DFT results

crystal; case; method; remark; saddle-point energy relative to the neutral site and NH3 at infinite separation [eV]
O vacancy near the interface of monoclinic HfO2 with its (001) face on amorphous SiO2; 2.2 Å into the amorphous SiO2 from interface 1, total charge 0, reaction: among the atoms of Si-Si + NH3, a step that breaks Si-Si and N-H and forms Hf-O, Hf-N, Hf-O, Si-O and Si-H; hybrid DFT (HSE06); "one path at one site in one model; a more direct path may be much lower; not checked against measurements"; 0.68